rev-vdW-DF2 predicts that the band of the bend of SiH bonded to three Si (8 modes per cell) at the reacting site before the step Si-H* + MoO2Cl2 → Si-MoO2Cl* + HCl on Si(111), with one H on each top Si atom (1.2 nm² cell) has a mean harmonic wavenumber weighted by IR intensity of 601 cm-1.